DFT results

Calculations on amorphous As21Ge15Te49Se15 with r2SCAN+rVV10 (remark: a learned potential made the glass) yield a density ρ of 5.141 g/cc, a modulus of elasticity in tension of 19.9 GPa, a ⟨CN⟩ of 2.56, an average bond length of 2.595 Å and a formation energy per atom of 0.0355 eV per atom.
Calculations on amorphous Zn40Ge30W20In10 oxide with r2SCAN+rVV10 (remark: a learned potential made the glass) yield a density ρ of 5.543 g/cc, a modulus of elasticity in tension of 64.8 GPa, a mean cationic coordination number ⟨CN⟩ of 4.61, an average bond length of 1.914 Å and a formation energy per atom of -1.85 eV per atom.
With DFT (r2SCAN), we obtain for amorphous Fe₆₇W₅B₂₈ (at.%) (remark: a learned potential made the glass) a density ρ of 8.099 g/cc, a ⟨CN⟩ of 12.1, an average bond length of 2.441 Å and a formation energy per atom of 0.00854 eV per atom.
With r2SCAN+rVV10, we obtain for amorphous Si₀.₇₁Al₀.₂₃B₀.₀₆O₀.₅₇N₀.₈₆ (remark: a learned potential made the glass) a density ρ of 2.876 g/cc, a modulus of elasticity in tension of 188 GPa, a mean cationic coordination number ⟨CN⟩ of 4.00, an average bond length of 1.727 Å and a formation energy per atom of -1.80 eV per atom.
Calculations on amorphous Ge₂₅Sb₂₄S₅₁ (at.%) with a learned potential yield a density ρ of 3.862 g/cc, a number density n of 36.50 atoms/nm³ and a ⟨r⟩ of 2.776.
With r2SCAN+rVV10, we obtain for amorphous (B₂O₃)₀.₃₄₂(SiO₂)₀.₆₅₈ (remark: a learned potential made the glass) a density ρ of 2.064 g/cc, a modulus of elasticity in tension of 38.6 GPa, a mean cationic coordination number ⟨CN⟩ of 3.48, an average bond length of 1.509 Å and a formation energy per atom of -2.75 eV per atom.
With r2SCAN+rVV10, we obtain for amorphous (ZnO)₀.₅₉₅(SiO₂)₀.₃₂₄(Ga₂O₃)₀.₀₈₁ (remark: a learned potential made the glass) a density ρ of 4.309 g/cc, a modulus of elasticity in tension of 82.8 GPa, a mean cationic coordination number ⟨CN⟩ of 4.12, an average bond length of 1.863 Å and a formation energy per atom of -2.16 eV per atom.
Calculations on amorphous P₁₁Se₈₉ (at.%) with r2SCAN+rVV10 (remark: a learned potential made the glass) yield a density ρ of 4.030 g/cc, a modulus of elasticity in tension of 12.7 GPa, a ⟨CN⟩ of 2.12, an average bond length of 2.333 Å and a formation energy per atom of 0.0679 eV per atom.
With r2SCAN+rVV10, we obtain for amorphous (HfO₂)₀.₉₅₃(Al₂O₃)₀.₀₄₇ (remark: a learned potential made the glass) a density ρ of 8.884 g/cc, a modulus of elasticity in tension of 141 GPa, a mean cationic coordination number ⟨CN⟩ of 6.13, an average bond length of 2.079 Å and a formation energy per atom of -3.68 eV per atom.
Calculations on amorphous Si₀.₇₈La₀.₂₂O₁.₄₇N₀.₂₈ with r2SCAN+rVV10 (remark: a learned potential made the glass) yield a density ρ of 3.513 g/cc, a modulus of elasticity in tension of 86.8 GPa, a mean cationic coordination number ⟨CN⟩ of 4.59, an average bond length of 1.928 Å and a formation energy per atom of -2.82 eV per atom.
With a learned potential, we obtain for amorphous Ga₁₂Si₁₅S₇₃ (at.%) a density ρ of 2.096 g/cc, a number density n of 35.08 atoms/nm³ and a ⟨r⟩ of 2.585.
With r2SCAN+rVV10, we obtain for amorphous Ge₅Si₁₄Te₄₅Se₃₆ (at.%) (remark: a learned potential made the glass) a density ρ of 4.584 g/cc, a modulus of elasticity in tension of 16.4 GPa, a ⟨CN⟩ of 2.45, an average bond length of 2.511 Å and a formation energy per atom of -0.125 eV per atom.